Calculated properties

Formula, Symmetry, Theory, Density [g/cm³], E_hull (compound itself excluded from the hull) [meV/atom], Atomisation energy per atom [eV atom⁻¹], DOS(EF) [per eV per atom]
LiSc2Tc, Fm-3m, DFT (r2SCAN), 4.56, 69, 4.05, 0.51